DFT results

compound, case, theory, remark, "average change in bond vectors upon doping, cation layer 7 counted from the surface near the dopants [Å]", "average change in bond vectors upon doping, cation layer 8 counted from the surface near the dopants [Å]"
"isolated slab of 8 cation layers cleaved from bulk α-Al2O3 (corundum, R-3c) along the (01-12) plane", "1 substitutional La on Al sites per 97 Å² cell, cation layer 2, no adsorbates, 2×2 in-plane supercell, hkl relative to a 4.8 Å × 4.8 Å × 13.0 Å cell", r²SCAN+rVV10, not checked against measurements, 0.00, 0.00